Task: estimate the r2SCAN+rVV10 result for monoclinic Ta2Te3 (space group C2/m, No. 12).
Answer: surface energy of the lowest termination of the easiest face 0.19 J/m² and work function of the lowest termination of the easiest face 4.82 eV